DFT results

With r2SCAN+rVV10, we obtain for the band of the bend of OH bonded to Hf and Si (the higher in wavenumber of 2 such; one mode per cell) at the reacting site before the step (O)2HfCl2* + H2O → (O)2HfCl(OH)* + HCl (earlier: HfCl4 binds at O-H and loses Cl as HCl, then the grafted group loses Cl as HCl to another O-H) on amorphous SiO2 with 4.1 OH per nm² (1.5 nm² cell) (remark: one small patch, and a learned potential made the glass) a share of the assigned vibration in the band of 73 %.